First-principles data

We ran r²SCAN ΔSCF on r²SCAN+rVV10 geometries on an N atom (in C2H6N; bonded to 2 C, and to 2 Ir of the surface) of the adsorbed product of the step Ti(NMe2)4 → Ti(NMe2)3* + NMe2* on clean (111) surface of iridium (surface coverage 0.98 nm⁻²) (remark: its lab check passed, but had no case like this; the product may have lower forms) and found that its core-level N 1s binding energy (from the Fermi level, calibrated to one measured line) is 398.65 eV.

When Al(N(CH3)2)(C2H5)2 on an Al-terminated D0₂₃-ZrAl3(110) slab is calculated with detailed balance with unit sticking on r²SCAN+rVV10//rev-vdW-DF2 (remark: the same calculation in rev-vdW-DF2 missed its lab check on binding energies; some starts fell apart, so it may be short-lived), the log10 of the desorption rate constant in s⁻¹ (200 °C) is -4.7, the log10 of the desorption rate constant in s⁻¹ (300 °C) is -0.5 and the log10 of the desorption rate constant in s⁻¹ (400 °C) is 2.5.

When the gas-phase oxidative addition of SiH2Cl2 to Rh(CH2CHCH2)(CO) to form Rh(CH2CHCH2)(SiH2Cl)Cl(CO) is calculated with transition-state theory with Eckart tunneling on PBE0-D3(BJ)//ωB97X-D3(BJ) (remark: the same calculation in ωB97M-V missed its lab check on rates; part of the path wasn't followed, so the barrier may be higher; a lower saddle may exist; overstated, as the saddle lies below the reactants; may be far slower at low pressure), the log10 of the rate constant in cm³ molecule⁻¹ s⁻¹ (100 °C, high-pressure limit) is -9.6, the log10 of the rate constant in cm³ molecule⁻¹ s⁻¹ (200 °C, high-pressure limit) is -9.6, the log10 of the rate constant in cm³ molecule⁻¹ s⁻¹ (300 °C, high-pressure limit) is -10.0 and the log10 of the rate constant in cm³ molecule⁻¹ s⁻¹ (400 °C, high-pressure limit) is -10.7.

When the gas-phase TS for protolytic formation of Nb(OH)2F3 from Nb(OH)F4 and H2O with release of HF (singlet PES) is calculated with ωB97X-D3(BJ), the H-F distance (forming bond) is 1.04 Å and the H-F Mayer bond order (forming bond) is 0.67.

We ran r²SCAN+rVV10//rev-vdW-DF2 on the reaction 92/5 Ti5Si3(s) + Ti(N(CH3)2)4(g) → 69/5 Ti5Si4(s) + 12 TiH2(s) + 8 TiC(s) + 4 TiN(s) (remark: this method missed its lab check, putting depositions too far uphill) and found that its electronic reaction energy is -29.74 eV, its reaction free energy with each gas at 1 bar (200 °C) is -28.41 eV, its reaction free energy with each gas at 1 bar (300 °C) is -27.74 eV and its reaction free energy with each gas at 1 bar (400 °C) is -27.05 eV.

We ran HISS on interstitial H atom in the vicinity of the a-Al2O3/a-Si3N4 interface (d = 2.3 Å from interface 2 into a-Si3N4, bonding: 1 N (q = +1), 1 Al + 1 Si (q = -1), EF = VBM of a-Si3N4, reference: molecular H2) (remark: one site in one model; not checked against measurements) and found that its formation energy (charge +1) is -2.43 eV.

We ran r2SCAN meta-GGA on Re(Al) in wurtzite AlN (total spin moment of 1 μB in the -1 charge state and 0 μB in the -2 charge state, with a metastable structure in the -1 charge state) (remark: a lower electronic state was found; such barriers missed their lab check, and real ones can be far lower) and found that its classical capture barrier from the configuration-coordinate curves (electron capture at charge -1) is 0.00 eV and its Marcus capture barrier (electron capture at charge -1) is 0.00 eV.

When the (O(S) + F(S)) complex in 2H-MoS2 (space group #194) (2H polytype, at the measured lattice, charge 0, Cs symmetry, local vibrational mode: the 3rd highest of 4) is calculated with RPBE, the harmonic wavenumber is 488 cm-1.

We ran r²SCAN ΔSCF on the (Cu(i) + Zr(Hf)) complex in baddeleyite-type HfO2 (charge -1, atom: Cu with 4 O at 1.95 to 2.38 Å, 4 Hf at 2.54 to 2.81 Å and 1 Zr at 2.58 Å, part of the defect) (remark: such values missed their lab check, which had only other elements) and found that its core-level Cu 2p binding-energy shift (relative to Cu on Hf's site at charge -3) is 2.42 eV, its initial-state part of the Cu 2p shift (relative to Cu on Hf's site at charge -3) is 3.13 eV and its final-state (screening) part of the Cu 2p shift (relative to Cu on Hf's site at charge -3) is -0.71 eV.

We ran optB88-vdW//rev-vdW-DF2 on Al(C2H5)3 adsorbed on Al/Sc-terminated Al3Sc(111) precovered with 6.9 Br per nm² (1.16 nm² cell) (remark: the same calculation in rev-vdW-DF2 missed its lab check on clean surfaces) and found that its adsorption energy (negative if bound) is -0.82 eV.

When O interstitial defect in the vicinity of the monoclinic HfO2(001)/a-SiO2 interface (z = 5.5 Å into a-SiO2 (z = 0 at interface 1), nearest bonded atoms 1 O at q = +2 and 2 Si at q = -2) is calculated with HSE06 hybrid DFT (remark: one site in one model; the defect moves or rebonds away from this site; its depth differs with its charge), the net spin moment (charge state +2) is 2 μB, the length of the O atom's shortest bond, to O (charge state +2) is 1.190 Å, the intrinsic atomic orbital (IAO) charge of the O atom (charge state +2) is 0.04 e and the largest Hirshfeld spin of one atom, on O (charge state +2) is 1.00 μB.

We ran r2SCAN meta-GGA on nonpolar orthorhombic Pbcn HfO2 co-doped with 6.25% Gd on the cation sublattice and 3.12% F on the anion sublattice (zero stress, one Hf30Gd2O62F2 special quasirandom structure (SQS)) (remark: not checked against measurements) and found that its shortest edge of the pseudocubic cell is 4.945 Å, its middle edge of the pseudocubic cell is 5.240 Å and its longest edge of the pseudocubic cell is 5.738 Å.

When interstitial Ar diffusion in intermetallic TiAl (space group #123) (fastest in-plane direction within (001), 1 bar Ar, dilute limit, no compound formation) is calculated with PBEsol + harmonic transition-state theory on rescaled r²SCAN geometries and vibrations (remark: not checked against measurements; run without spin, though r2SCAN would give the crystal moments; reaching this path from the most stable site may cost more), the log10 of the permeability in atoms/(m s) (100 °C) is -107.1, the log10 of the permeability in atoms/(m s) (400 °C) is -52.2 and the log10 of the permeability in atoms/(m s) (800 °C) is -26.7.

When interstitial Co in alpha-Al2O3 (space group R-3c) (charge 0, spin 1/2, about C1 symmetry, nucleus: Al with 5 O at 1.81 to 2.22 Å and 1 Co at 2.07 Å, 2.07 Å from the atom with the most spin) is calculated with r²SCAN on HSE06 geometries (remark: this charge is never the stable one; the isotropic part lacks core polarization), the isotropic ²⁷Al hyperfine coupling a is -339 MHz and the axial ²⁷Al hyperfine coupling b (A∥ = a + 2b) is -8.43 MHz.

When indium and yttrium co-doped AlN, hexagonal BN-like polymorph with planarity enforced, 8.33% and 8.33% of cation sites respectively (zero stress, one Al40In4Y4N48 special quasirandom structure (SQS)) is calculated with r²SCAN+rVV10, the effective coordination number of N is 4.2 and the mean bond length of N is 1.978 Å.

When Al substituting for Ti at the Σ5 (310)[001] symmetric tilt boundary in rocksalt TiN (solute on the Ti site 3.3 Å away from the interface plane, boundary area of 0.57 nm² per solute atom) is calculated with r2SCAN meta-GGA (remark: not checked against measurements), the segregation energy from a substitutional site in bulk TiN (negative if bound) is 0.33 eV.